crystal	space group	system	functional	remark	result
Hg5ZnS2Te4	P3m1	-	Stillinger-Weber (force field)	without LO-TO splitting	highest-frequency Γ mode without LO–TO splitting 388 1/cm
Ta2MoO6	P-31m	-	MACE-MPA-0 (machine-learned potential)	without LO-TO splitting	highest-frequency Γ mode without LO–TO splitting 611 1/cm
scheelite SrWO4	I4_1/a	+3% [110] uniaxial strain	HSE06	-	calculated E_g (direct) 6.030 eV; strain-induced change in total energy 3.398 meV/atom; axial stress under uniaxial loading (tensile positive) 2.426 GPa
LiS	P6_3/mmc	+4.5% (0001) biaxial strain	r²SCAN	-	average volume per atom 17.7 Å³/atom
MnRh	Pm-3m	-	PET-OMat-S (machine-learned potential)	-	bulk elastic modulus 145 GPa
Pb3S2Se	P6_3/mmc	-	HSE06	doubtful: it includes the strain energy of another functional's geometry	E_form -0.49 eV/atom
LaNiSi	I41md	-	HISS	-	average volume per atom 20.3 Å³/atom
Hf3NiP	Cmcm	-	BEEF-vdW	-	E_form -0.66 eV/atom
Zn3N2	R-3c	-	vdW-DF-cx	-	average volume per atom 11.3 Å³/atom
CaYPd4Si2P2	P4mm	+1% [110] uniaxial strain	PBEsol	-	calculated E_gap 0.00 eV
MnRu4Pb3	I4/mmm	-0.8% (001) biaxial strain	r²SCAN	-	average volume per atom 16.8 Å³/atom
Fe3Co3Pd2	P4mm	-	PBEsol+DMFT	-	largest screened d-shell local moment in the paramagnetic phase 2.610 Bohr magnetons; maximum short-time (τ = 0) d-shell moment 2.816 Bohr magnetons
In2Ga2SeTe3	R3m	-1.2% biaxial strain in the (0001) plane	r²SCAN	doubtful	D(E) averaged from about 0.2 eV below to about 0.2 eV above E_F 0.331 states/eV per atom; strain-induced change in total energy 2.100 meV/atom
Tm2PdPtAs2	P-4m2	-	PBEsol	-	average volume per atom 20.8 Å³/atom
Pt5NiSi6	C2/m	-	r²SCAN	doubtful: it includes the strain energy of another functional's geometry	E_form -0.46 eV/atom
Ti3MoSi4	Pmmm	-	SOGGA	-	average volume per atom 14.0 Å³/atom